Calculated properties

Formula  Symmetry  Theory  Plasma frequency [eV]  Rms Fermi velocity [×10⁵ m/s]  Resistivity times mean free path [×10⁻¹⁶ Ω m²]  Lowest plasma frequency [eV]  Highest plasma frequency [eV]  Resistivity times mean free path along best axis [×10⁻¹⁶ Ω m²]
Ag2MgInSe4  I-4  r2SCAN+rVV10  2.04  2.27  29.9  2.01  2.10  28.7
La4PdPt2  C2/m  r2SCAN meta-GGA  2.85  3.94  24.7  2.67  3.07  21.3
Eu2ScMoO6  P21/c  r2SCAN+U  0.31  0.19  112  0.27  0.37  79.2
RhGe4  P3121  r2SCAN meta-GGA  2.33  3.47  33.3  1.93  2.97  21.4